| Formula | Symmetry | Method | Result |
|---|---|---|---|
| K2TiP2 | #72 | r²SCAN+rVV10 | mass density 2.17 g cm⁻³; energy relative to competing phases 3 meV per atom; cohesive energy of the solid 3.59 eV/atom |
| silver thioaluminate | #166 | r²SCAN+rVV10 | net magnetization 0.00 Bohr magnetons per atom |
| HfTe5 | Cmcm | r²SCAN+rVV10 | plasmonic figure of merit −ε′/ε″ at 633 nm 0.00; spectral reflectance at 633 nm 48 % |
| LiInO2 | I41/amd | PBE | calculated Eg (direct) 2.36 eV |